DFT results

1. Sc3C2 in R-3c: r2SCAN+SOC electronic density of states near the Fermi level (within about 0.2 eV) 0.649 states/eV per atom
2. Ti₃Co₂Ir₃ in #189: PET-OMat-S (machine-learned potential) V/N 14 Å³ per atom
3. KYRuH6 in F-43m: HSE CBM effective mass 0.77 m_e
4. B₃P₂Sb in #44, at a pressure of 6 GPa: HSE calculated lowest direct band-gap energy E_dir 1.382 eV
5. BaCrNiAs2 in I-4m2, +2.4% biaxial strain in the (100) plane: PET-OMat-S (machine-learned potential) strain energy per atom 8.604 meV/atom, mean biaxial stress (tension positive) 2.635 GPa
6. TlPF₄ in #5: r²SCAN formation enthalpy -2.3 eV atom⁻¹
7. AgHgSc2Au4Si4 in Imm2: HSE calculated bandgap 0.0 eV
8. Pt5AlGa in P4/mmm: HSE wavenumber of the lowest-lying optical phonon at the Brillouin zone centre (negative if imaginary) 64.23 1/cm